Ga₂Pd₇Sc in No. 139 | vdW-DF | average DOS within approximately ±0.2 eV of the Fermi level 0.174 states/eV per atom